DFT results

LiMgGaAlPbBi (P2_1/m) was studied in r²SCAN, where its volume equals 24.3 Å³ per atom.
Within r2SCAN+rVV10, Sn2SbO6 (P-1) is found to have a volume of 12.3 Å³ per atom.
SrGaSn5 (Cm) was studied in r²SCAN, where its volume equals 31.3 Å³ per atom.
VWCu2 (I4/mmm) was studied in r²SCAN, where its volume equals 13.0 Å³ per atom.